Within DFT-r2SCAN, TmHf5NiSb2 (space group Amm2) is found to have a formation energy of -0.57 eV per atom.
Within DFT-r2SCAN, FeCr5S8 (space group C2/m) is found to have a formation energy of -0.96 eV per atom.